Computed values

Calculations on the WFCl3 + Cl⁻ channel of DEA to gaseous WFCl4 with CCSD(T)//ωB97X-D3(BJ) (remark: not checked against measurements) yield a thermochemical threshold energy at 0 K of -0.50 eV.